{"formula": "a-In-Zn-O (cation ratio In:Zn = 2:1)", "case": "O atom (bonded to 2 In and 2 Zn at 1.98 to 2.15 Å), pristine structure from quench run 4", "xc": "HSE06 on r2SCAN geometries", "remark": "such values missed their lab check; a learned potential made the glass", "NQCC C_Q for ¹⁷O [MHz]": -1.80}
{"formula": "an adatom of Al on the Se face on free-standing monolayer MoSSe (Janus 2H)", "xc": "HSE", "remark": "depends on the cell's size; not checked against measurements", "neutral defect formation energy referenced to fcc Al [eV]": 2.45}
{"formula": "MgZn3Se4", "sg": "P-43m", "case": "Ti on Zn's site, an ordered alloy", "xc": "r²SCAN", "net atomic charge of Ti from Bader analysis, defect charge state +2 [e]": 1.74, "net atomic charge of Ti from Bader analysis, defect charge state +1 [e]": 1.61, "net atomic charge of Ti from Bader analysis, defect charge state 0 [e]": 1.35}
{"formula": "gallium mononitride", "case": "(Fe_Ga–P_N) defect complex, charge 0, spin 5/2, about C3v symmetry, nucleus: Ga with 4 N at 1.96 to 1.97 Å, 5.54 Å from the atom with the most spin", "xc": "r2SCAN on HSE06 geometries", "⁶⁹Ga quadrupolar coupling constant CQ [MHz]": 5.18, "Voronoi spin population of the atom [electrons]": 0.003}
{"formula": "m-phase ZrO2 (P21/c) with a tin content of 6.25% of all cations", "case": "polar-phase (111) in-plane lattice, ε∥ = 0%, this phase in its lowest-energy epitaxial orientation, single quasirandom Zr30Sn2O64 supercell", "xc": "r²SCAN", "remark": "not checked against measurements; the monoclinic phase is strongly distorted", "total energy relative to the ferroelectric orthorhombic (Pca2_1) film [meV per formula unit]": 12.6}
{"formula": "a-Ga-Zn-O (cation ratio Ga:Zn = 5:1)", "case": "Ga atom (bonded to 4 O; to 5 O without the defect; 3.76 Å from the defect) at an O vacancy holding two H (charge 0; as two H on metals; the missing O was bonded to 3 Ga; nearest metals Ga at 1.7 Å, Ga at 1.9 Å, Ga at 2.0 Å, Ga at 3.2 Å and Zn at 3.2 Å)", "xc": "HSE06 on r2SCAN geometries", "remark": "such values missed their lab check; a learned potential made the glass; includes a lasting rearrangement of the glass", "nuclear quadrupole coupling constant C_Q of ⁷¹Ga [MHz]": 13.8}
{"formula": "aqueous oxidation of the Si-H bond of SiH2(SiH3)-H (a cluster model of silicon) by H2O2 with HCl", "case": "one-step oxidation mechanism, with 3 additional explicit waters, etchant as a preformed complex at 1 M", "xc": "ωB97M-V/SMD//B3LYP-D4", "remark": "this method missed its lab check; probably too high, as this functional overestimates saddles with a long O-O bond", "Gibbs free energy barrier at 25 °C (largest rise from the reactants or any preceding minimum) [kJ mol⁻¹]": 145.0, "log10 of the reaction rate per bond in 1/s from the Eyring equation at 25 °C with the preassociated etchant complex at 1 M": -12.6}
{"formula": "reaction TiF4(g) + Si2Cl6(g) + 5 H2(g) → TiSi2(s) + 6 HCl(g) + 4 HF(g)", "xc": "optB88-vdW//rev-vdW-DF2", "remark": "this method missed its lab check, putting depositions too far uphill", "ΔE_elec of reaction [eV]": 9.20, "reaction Gibbs energy at 200 °C with all gaseous species at partial pressures of 1 bar [eV]": 7.30, "reaction Gibbs energy at 300 °C with all gaseous species at partial pressures of 1 bar [eV]": 6.85, "reaction Gibbs energy at 400 °C with all gaseous species at partial pressures of 1 bar [eV]": 6.41}
{"formula": "the reaction Zr(CH3O)(MeCp)(CH3)* → Zr(CH3O)(MeCp)* + CH3* on Si-terminated ZrSi2(021) (axes c < a < b)", "xc": "RPBE//rev-vdW-DF2", "remark": "DFT didn't follow the whole path", "energy barrier for the surface reaction from the adsorbed initial state [eV]": 0.29}
{"formula": "HfCp(NMe2)3 adsorbed on Ge(100)-(2×1), with one OH and one H on each dimer, and every OH on the same side of the row", "case": "coverage 0.78 per nm², reacted: HfC11H24N3 (with H from the surface, on O)", "xc": "HSE06-D3//r2SCAN+rVV10", "remark": "not checked against measurements; other products may be lower", "energy change on reactive adsorption of the gas-phase molecule (negative if exothermic) [eV]": -2.32}
{"formula": "α-cristobalite SiO2(101) with 4.9 single silanols per nm²", "case": "etch step (*O)2SiF2 + HCl(g) + NH3(g) → (*O)SiClF2 + *OH + NH3(g) (HCl breaking the Si-O back bond, with NH3 as the proton's relay; once the site has reacted with 1 HF), 1.63 nm² cell", "xc": "RPBE//r2SCAN+rVV10", "remark": "r2SCAN+rVV10 missed its lab check on barriers; a higher saddle may lie on the way; a proton is already shared or passed in the adsorbed state; the saddle covers only a later part of the step", "Ea (from the adsorbed state) [eV]": 1.42}
{"formula": "moly disilicide", "sg": "I4/mmm, No. 139", "case": "point defect Sc_Si", "xc": "r²SCAN", "Sc Bader charge [e]": 1.44, "μ(Sc) [μB]": 0, "defect relaxation volume [Å³]": 9.2, "shortest Sc-Si interatomic distance [Å]": 2.65, "shortest Sc-Mo interatomic distance [Å]": 2.68}
{"formula": "amorphous In2O3", "case": "one H2 molecule, at one cell's bottleneck, in a ring of 4 In and 4 O atoms, centred 1.42 Å from the nearest atom of the undisturbed glass, closest contact H to O 1.79 Å", "xc": "r2SCAN+rVV10", "remark": "a learned potential made the glass; for the intact gas, which may also react with the glass", "jump distance [Å]": 3.8, "greatest start-to-end displacement of an atom of the glass matrix in the activated hop [Å]": 0.3, "barrier height of that single hop above the higher of its two minima, at coarser numerical settings [eV]": 0.45, "Em of that single hop from its lower-energy site (coarser settings) [eV]": 1.30}
{"formula": "*CH3N(CH)CHC(CH2)O decomposition to *CH3NCHC(CH2)O + *CH over the Ni/Si-terminated (010) facet of NiSi (lattice constants b < a < c)", "xc": "RPBE//rev-vdW-DF2", "energy barrier for the surface reaction from the adsorbed initial state [eV]": 1.36}
{"formula": "single interstitial Bi atom in a-Ru37Ta37N26", "case": "seeded in the largest open-volume sites and relaxed, site-averaged", "xc": "r²SCAN", "remark": "a learned potential made the glass", "electrons lost by Bi at its resting site (Bader analysis) [e]": -0.27, "Bader volume of Bi at its equilibrium site [Å³]": 24.4, "magnetic moment of Bi at its equilibrium site [μB]": 0, "nearest-neighbor distance of Bi in the relaxed structure [Å]": 2.68}
{"formula": "reaction MoCp2Cl* + AlH3Cl* → MoHCp2Cl* + AlH2Cl* on Mo(110)", "xc": "optB88-vdW//rev-vdW-DF2", "remark": "this method puts whole depositions too far uphill; an adsorbate's ring lies on the surface, and has nearly left its metal; a bond is so stretched that an adsorbate may be little more than its pieces", "ΔrE for separately adsorbed species [eV]": -0.52}
{"formula": "wurtzite ZnO", "sg": "P63mc", "case": "Rh on Zn's site, charge 0, spin 3/2, about C3v symmetry, nucleus: Zn with 4 O at 1.96 to 1.98 Å, 3.27 Å from the atom with the most spin, mean of 6 alike", "xc": "DD-PBE0 on HSE06 geometries", "⁶⁷Zn quadrupolar coupling constant CQ [MHz]": -2.84, "Voronoi spin population of the atom [electrons]": 0.005}
{"formula": "cubic diamond (carbon)", "case": "(Ge_C–V_C) defect complex, charge -1, spin 1/2, about C2h symmetry, nucleus: C with 4 C at 1.54 to 1.56 Å, 2.46 Å from the atom with the most spin, mean of 4 alike", "xc": "HSE", "smallest-magnitude principal component of the carbon-13 HFC tensor [MHz]": 6.89, "¹³C hyperfine principal value A2 (intermediate in magnitude) [MHz]": 6.99, "¹³C hyperfine tensor eigenvalue with the largest absolute value [MHz]": 12.0, "part of the ¹³C hyperfine constant a_iso due to core-electron spin polarization [MHz]": -1.65}
{"formula": "SiO2 on the {0001} faces of 4H-SiC", "case": "Si atom (bonded to 3 C at 1.90 to 1.95 Å and 1 Si at 2.51 Å; 1.9 Å from the defect's centre; 3.2 Å into the 4H-SiC from the interface at the Si face (0001) of 4H-SiC) at a C vacancy (charge -2; 1.3 Å into the 4H-SiC from the interface at the Si face (0001) of 4H-SiC) in a stack", "xc": "r2SCAN ΔSCF on HSE06 geometries", "remark": "atoms' shifts narrowly missed their lab check; one small model of the interface; the frozen core made Si's shifts 12% too large in test molecules", "Si 2p CLS vs. the same atom with the defect absent [eV]": -1.95}
{"formula": "amorphous In-Ga-Zn oxide (In:Ga:Zn = 1:2:1)", "case": "O atom (bonded to 2 Ga and 2 Zn; 3.03 Å from the defect) at an O vacancy holding one H (charge +1; as H on metal; the missing O was bonded to 2 Ga and 1 Zn; nearest metals Ga at 1.6 Å, Zn at 2.6 Å, Ga at 2.7 Å, Ga at 2.9 Å and Ga at 3.1 Å)", "xc": "r²SCAN", "remark": "not checked against measurements; a learned potential made the glass; without the cell's charged background, about 0.2 eV higher per unit of positive charge; with the core hole its sign may differ", "O 1s binding energy shift without final-state effects, relative to the O average in the defect-free film [eV]": 0.18, "O 1s binding energy shift without final-state effects, relative to the same atom in the absence of the defect [eV]": 0.03}
{"formula": "thermal ALD of Mo5Si3 on Si-terminated Mo5Si3(110) from MoF6, then Si2H6", "case": "doses: 10 Pa for 2 s then 100 Pa for 10 s, with 5 s purges", "xc": "a mean-field microkinetic model on optB88-vdW//rev-vdW-DF2 (worse than guessing on published processes)", "remark": "this model missed its lab check; some by-products' volatility is assumed; saturation is unsure, as dense layers rebuild the surface; self-limited growth, off the film's composition", "net Mo atom uptake per ALD cycle at 200 °C [atoms/nm²]": 0.27, "net Si atom uptake per ALD cycle at 200 °C [atoms/nm²]": 0.54}
{"formula": "amorphous In-Ga oxide (In:Ga = 1:5)", "case": "O atom (bonded to 1 In and 2 Ga; 2.97 Å from the defect) at an O vacancy holding one H (charge -1; as H on metal; the missing O was bonded to 3 Ga; nearest metals Ga at 1.4 Å, Ga at 1.9 Å, Ga at 2.0 Å, Ga at 3.2 Å and Ga at 3.5 Å)", "xc": "LAK on r2SCAN geometries", "remark": "such values missed their lab check; a learned potential made the glass; metals trap two of the electrons, and in HSE06 such forms are almost never as stable as charge +1", "NQCC C_Q for ¹⁷O [MHz]": 4.81}
{"formula": "5-layer stack of InSe in AbbA BccB CaaC BccB AbbA stacking", "case": "stacking listed bottom to top, anions in uppercase", "xc": "optB86b-vdW", "remark": "not checked against measurements", "VBM relative to the vacuum level above [eV]": -5.553, "conduction-band minimum (CBM) measured from the upper-surface vacuum level [eV]": -4.964}
{"formula": "argutite (germanium(IV) oxide)", "case": "point defect W_Ge, spin state with total moment 0 μB for defect charge +2 and 1 μB for defect charge +1", "xc": "HISS + one-dimensional multiphonon theory with HSE06 coupling", "remark": "other routes probably dominate; such values missed their lab check badly, and real capture can be far faster", "electron trapping cross-section at room temperature, direct multiphonon mechanism, trap charge +2 before capture [cm²]": 7.1e-23}
{"formula": "ordered Hf0.5Zr0.5O2", "sg": "P-1, No. 2", "case": "point defect Ca_Zr, atomically ordered alloy", "xc": "r²SCAN", "net atomic charge of Ca from Bader analysis, defect charge state 0 [e]": 1.57, "net atomic charge of Ca from Bader analysis, defect charge state -2 [e]": 1.57}
{"formula": "a-InGaZnO4 (cooling rate 270 K/ps)", "case": "In atom (with a share of the trapped electrons; neighbours O at 2.16, 2.22, 2.23 and 2.34 Å; nearest metal Zn at 2.61 Å; 1.88 Å from the defect) at an O vacancy with one H 3.6 Å away (charge -1; as H on metal; the missing O was bonded to 2 In and 1 Ga; the metals nearest to the vacant site are Zn at 1.5 Å, In at 1.9 Å, Zn at 2.1 Å, Zn at 2.6 Å and Ga at 3.0 Å)", "xc": "r²SCAN", "remark": "a learned potential made the glass; metals trap two of the electrons, and in HSE06 such forms are almost never as stable as charge +1; includes a lasting rearrangement of the glass", "increase in s-electron count within the atomic sphere relative to the same atom without the defect": 0.13}
{"formula": "bare bixbyite Y2O3(111)", "case": "O atom (bonded to Mo) of intact adsorbed MoO2Cl2, coverage 0.52 per nm²", "xc": "r2SCAN on r2SCAN+rVV10 geometries", "remark": "partly dissociated, with a bond stretched by over 18%; at best metastable, as a reacted form is lower", "atoms-in-molecules (AIM) charge on O in the ground state [e]": -0.74}
{"formula": "tantalum(III) nitride", "sg": "P-6m2, No. 187", "case": "point defect Os_N", "xc": "optB86b-vdW on r2SCAN geometries", "remark": "not checked against measurements; may not be converged with the cell's size", "dissolution energy of Os with bulk Os and N2 as reference states [eV]": 11.95}
{"formula": "amorphous In-Ga-Zn-O (In:Ga:Zn = 2:1:2)", "case": "O atom (bonded to 1 In, 1 Ga and 1 Zn; to 2 In, 1 Ga and 1 Zn without the defect; 2.43 Å from the defect) at an O vacancy holding two H (charge +2; as one H on metal and a hydroxyl; the missing O was bonded to 2 In and 1 Zn; nearest metals In at 1.8 Å, Zn at 2.5 Å, Zn at 2.7 Å, In at 2.8 Å and Zn at 3.2 Å)", "xc": "r²SCAN", "remark": "such values missed their lab check; a learned potential made the glass; the structure isn't a minimum in HSE06; includes a lasting rearrangement of the glass", "NQCC C_Q for ¹⁷O [MHz]": 4.50, "ηQ": 0.66}
{"formula": "gallium monophosphide", "case": "point defect Te_P, best-case growth conditions for incorporation, μ_Te = -0.89 eV and μ_P = -1.05 eV with the elemental standard states as zero", "xc": "r2SCAN with HSE06 band edges", "remark": "not checked against measurements", "ΔEf(q = +1) with the Fermi energy at the VBM [eV]": -0.28, "ΔEf(q = -1) with the Fermi energy at the VBM [eV]": 4.21, "defect formation energy with EF halfway between the VBM and CBM [eV]": 0.85}
{"formula": "Si-Ti co-doped Pbcn HfO2 (6.25 cat.% Si, 6.25 cat.% Ti)", "case": "fully relaxed, single Hf28Si2Ti2O64 SQS", "xc": "r2SCAN+rVV10", "average effective coordination number of O": 2.8, "d_mean(O), bond length [Å]": 2.040}
{"formula": "bare tetragonal SrTiO3(001), TiO2-ended", "case": "ordered monolayer of the phosphonic acid C8H19O3P (R-PO(OH)2 → RPO3H* + H*, R = octyl, H* on a surface anion)", "xc": "r2SCAN+rVV10 on rev-vdW-DF2 geometries", "remark": "this kind of calculation missed its lab check; at one density or more, a proton has passed between the heads, so the equation gives their average form", "packing density with the lowest energy per molecule among 2.2, 3.3 and 4.95 [molecules/nm²]": 3.30}